First-principles data

- triclinic Ni8SnAs2 (P-1, triclinic): PET-OMat-S (machine-learned potential) ΔH_f -0.19 eV atom⁻¹